Q: What does HSE give for the (101) facet of tetragonal Ba2Cu3BiO6 (P4/mmm) (7.3 Å slab)?
A: The calculated VBM–CBM gap is 0.00 eV.

Task: estimate the WC result for Ir substituting for In in zinc-blende InP (F-43m) (1 in 16) (remark: doubtful: the moment doesn't fit the electron count, so bands are partly filled on this k-mesh).
Answer: total spin magnetic moment of the cell 0.592 μB and maximum site-projected spin moment 0.179 μB

Task: estimate the HSE result for the (10-10) facet of hexagonal La3RhNi2Sn3 (P-62m) (6.4 Å slab).
Answer: WF 2.58 eV

Q: What does HSE give for rhombohedral Ca2RuZn3 (R-3m)?
A: The DOS near EF (about ±0.4 eV) is 0.394 states/eV per atom.

Q: What does r²SCAN give for Pb substituting for Mg in MgY3O (R-3m) (1 in 7)?
A: The energy of substitution is -1.42 eV.

Q: What does r²SCAN give for Sn substituting for Si in HfGe2Si3N8 (R-3m) (1 in 6) (remark: doubtful: two programs disagree under PBEsol)?
A: The energy of substitution is 3.74 eV.

Task: estimate the GGA-PBEsol result for a neutral B interstitial in Hf2CoAl3 (P63/mmc) (36-atom cell).
Answer: maximum host-atom displacement 0.638 angstrom

Q: What does r2SCANh give for neutral Mg_Cr in cubic MgCr2Te4 (Fd-3m) (supercell of 28 atoms) (remark: doubtful: the moment doesn't fit the electron count, so bands are partly filled on this k-mesh)?
A: The calculated maximum gap around the Fermi energy is 0.437 eV, the calculated energy separation between the highest filled and lowest empty states is 0.000 eV, the total spin magnetic moment of the cell is 20.5 μB and the maximum site-projected spin moment is 3.406 μB.

Q: What does HISS give for the (001) facet of orthorhombic LaCoGe2 (Cmcm) (6.3 Å slab)?
A: The DOS near EF (about ±0.2 eV) is 0.274 states/eV per atom.

Task: estimate the MS-PBEl result for Sb_P in orthorhombic ScZr2P (Cmcm) (substitution level 1/6).
Answer: DOS near EF (about ±0.4 eV) 0.849 states/eV per atom

Q: What does BEEF-vdW give for orthorhombic VW3Ir4 (Imm2)?
A: The DOS near EF (about ±0.4 eV) is 0.766 states/eV per atom.

Task: estimate the GGA-PBEsol result for the (110) facet of orthorhombic PtAg2Cu3 (Pmmm) (6.6 Å slab).
Answer: surface energy σ 1.31 J/m²

Task: estimate the GGA-PBEsol result for S_O (4-fold site) in rhombohedral SrPuO4 (R-3m) (substitution level 1/16).
Answer: total spin magnetic moment of the cell 8 μB and maximum site-projected spin moment 2.057 μB

Q: What does BEEF-vdW give for the (001) surface of Ta10W (C2/m) (18.5 Å film)?
A: The WF is 4.16 eV.

Q: What does GGA-PBEsol give for hexagonal La3RhAl3Sn2 (P-62m)?
A: The average volume per atom is 23.9 Å³ per atom.

Task: estimate the r2SCAN+rVV10 result for Mn4RuCo3 (Pmmm).
Answer: DOS near EF (about ±0.4 eV) 0.792 states/eV per atom, spin polarization ratio near the Fermi energy 64.32 % and maximum site-projected spin moment 3.124 μB